Simulation summary

| Compound | Symmetry | Case | Method | Remark | Defect formation enthalpy ΔHf [eV] |
|---|---|---|---|---|---|
| LiHg2AlSe4 | I-4, tetragonal | neutral interstitial aluminum, 40-atom cell, μi = μi(pure element) | r2SCAN+SOC | doubtful: it includes the strain energy of another functional's geometry | 1.53 |
| PbPoMnO6 | P312, trigonal | neutral interstitial oxygen, 27-atom cell, μi = μi(pure element) | DFT-r2SCAN | - | 3.43 |
| Mg3CdZn2S6 | Cm, monoclinic | neutral zinc on the magnesium site (site 3 of 3), 36-atom cell, μi = μi(pure element) | DFT (LDA) | doubtful: it includes the strain energy of another functional's geometry | 1.10 |
| Ti4P3 | I-43d, cubic | neutral nitrogen at an interstitial site, 28-atom supercell, P-rich conditions | BLYP | doubtful: it includes the strain energy of another functional's geometry | 1.70 |
| YSc4InN6 | P3m1, trigonal | neutral nitrogen vacancy (site 6 of 6), 36-atom cell, μi = μi(pure element) | r2SCAN+D3(BJ)-ATM | - | 2.34 |
| NbPt6Ga | P4/mmm, tetragonal | neutral gallium vacancy, 32-atom cell, μi = μi(pure element) | DFT-r2SCAN | - | 1.70 |
| RbBaHgBi | F-43m, cubic | neutral mercury on the barium site, 32-atom cell, μi = μi(pure element) | r2SCAN+D4 | doubtful: it includes the strain energy of another functional's geometry | 2.79 |
| HfTiCu2Ge4 | P4mm, tetragonal | neutral copper on the titanium site, 32-atom cell, μi = μi(pure element) | MACE-MPA-0 (machine-learned potential) | - | 2.56 |
| WMo3Se2Te6 | Cm, monoclinic | neutral selenium on the tellurium site (site 1 of 6), 24-atom cell, μi = μi(pure element) | TM | doubtful: it includes the strain energy of another functional's geometry | -0.46 |
| TiSnSSe3 | P3m1, trigonal | neutral selenium on the sulfur site (next to 3 Ti), 36-atom cell, μi = μi(pure element) | r2SCAN+rVV10 | doubtful: it includes the strain energy of another functional's geometry | 0.35 |
| PbCd2Hg2Se5 | P1, triclinic | neutral mercury vacancy (site 2 of 2), 30-atom cell, μi = μi(pure element) | DFT (LDA) | doubtful: it includes the strain energy of another functional's geometry | 1.95 |
| Sc6WSb2 | P31m | neutral Sb vacancy, 27-atom cell, from the pure elements | r2SCAN+D3(BJ)-ATM | - | 4.20 |
| CaAl2As2 | R-3m | neutral Ca vacancy, 65-atom cell, from the pure elements | DFT (LDA) | doubtful: it includes the strain energy of another functional's geometry | 3.38 |
| Cu8Sb | I4/mmm, tetragonal | neutral copper vacancy (next to 11 Cu and 1 Sb), 27-atom supercell, Cu-rich conditions | r2SCAN+SOC | doubtful: it includes the strain energy of another functional's geometry | 0.94 |
| ScSbSeTe2 | C2/m, monoclinic | neutral selenium vacancy (next to 6 Sc), 30-atom cell, μi = μi(pure element) | r2SCAN+D3(BJ) | - | 4.61 |
| Nb2WMoSe8 | P1, triclinic | neutral selenium vacancy (site 5 of 8), 24-atom cell, μi = μi(pure element) | rVV10 | - | 2.53 |
| FrPbCO3F | P-6m2, hexagonal | neutral francium vacancy, 28-atom cell, μi = μi(pure element) | DFT-PBEsol | doubtful | 4.44 |
| Rh3PtAl4 | P4/mmm | neutral Pt vacancy, 32-atom cell, from the pure elements | r2SCAN+SOC | - | 1.49 |
| Bi2Sb2STe5 | Cm, monoclinic | neutral antimony vacancy (site 2 of 2), 30-atom cell, μi = μi(pure element) | MACE-MPA-0+D3(BJ) (machine-learned potential) | - | 1.18 |
| rubidium copper trichloride | I4/mmm, tetragonal | neutral chlorine on the copper site (4-fold site), 30-atom cell, μi = μi(pure element) | DFT-PBEsol | - | 1.92 |
| Hf3PdNiSi3 | Amm2 | neutral Hf vacancy (next to 6 Hf, 4 Ni and 5 Si), 48-atom cell, from the pure elements | TM | doubtful: it includes the strain energy of another functional's geometry | 4.43 |
| Cs2SnZn2Te4 | P-1 | neutral Zn vacancy, 27-atom cell, from the pure elements | DFT-HSE06 | doubtful: it includes the strain energy of another functional's geometry | 1.51 |
| In5GaP3As3 | Pm | neutral P vacancy (site 1 of 3), 24-atom cell, from the pure elements | DFT-HSE06 | doubtful: it includes the strain energy of another functional's geometry | 2.71 |
| CsNa2H3 | Immm, orthorhombic | neutral cesium vacancy, 30-atom cell, μi = μi(pure element) | DFT-r2SCAN | - | 3.21 |
| ordered W0.5Mo1.5N | P-4m2, tetragonal | neutral molybdenum on the tungsten site, 24-atom cell, μi = μi(pure element) | DFT-r2SCAN | - | -0.39 |
| BaYCu2Ge2 | P-3m1, trigonal | neutral barium on the yttrium site, 24-atom cell, μi = μi(pure element) | DFT (LDA) | doubtful: it includes the strain energy of another functional's geometry | 2.37 |
| ZrNiSi | Pnma, orthorhombic | neutral silicon vacancy, 24-atom cell, μi = μi(pure element) | DFT-PBEsol | - | 3.83 |
| Zr2TiSn2Se10 | C2/m, monoclinic | neutral titanium on the zirconium site, 30-atom cell, μi = μi(pure element) | r2SCAN+D3(BJ) | - | 0.89 |
| Fr2HCl | R-3m | neutral Cl vacancy, 28-atom cell, from the pure elements | DFT-HSE06 | doubtful: it includes the strain energy of another functional's geometry | 4.40 |
| Ca2Ir4ZnGa3 | P-4m2, tetragonal | neutral gallium on the iridium site (site 3 of 3), 30-atom cell, μi = μi(pure element) | DFT-HSE06 | doubtful: it includes the strain energy of another functional's geometry | 0.64 |
| Hf3Ti2S2Se8 | P3m1, trigonal | neutral hafnium vacancy (site 3 of 3), 45-atom cell, μi = μi(pure element) | BEEF-vdW | doubtful: it includes the strain energy of another functional's geometry | 6.73 |
| Pt2PdF9 | P321, trigonal | neutral fluorine vacancy (next to 2 Pt), 36-atom cell, μi = μi(pure element) | SG4 | doubtful: it includes the strain energy of another functional's geometry | 2.62 |